Task: estimate the r2SCAN result for the (100) NaGdAg3Ir3(SO4)8 surface (C2).
Answer: ionization potential 6.12 eV

Task: estimate the r2SCAN+rVV10 result for the (100) WN2 surface (Fd-3m).
Answer: ionization potential 6.19 eV

Q: What does r2SCAN+rVV10 give for the (111) Na2HgTe surface (Fm-3m)?
A: The ionization potential is 4.00 eV.

Q: What does r2SCAN give for the (001) DySbO3 surface (Pnma) (remark: 4f levels left out)?
A: The ionization potential is 5.43 eV.

Q: What does r2SCAN+rVV10 give for the (102) surface of Cd3ZnTe4 (I-42m)?
A: The ionization potential is 5.49 eV.

Task: estimate the r2SCAN result for the (121) surface of Mg2ZnN2 (Ibam).
Answer: ionization potential 3.38 eV

Q: What does r2SCAN give for the (110) KGd(CO3)2 surface (Pmc21)?
A: The ionization potential is 5.27 eV.

Task: estimate the r2SCAN result for the (112) Gd2MgGeO6 surface (P21/c).
Answer: ionization potential 6.33 eV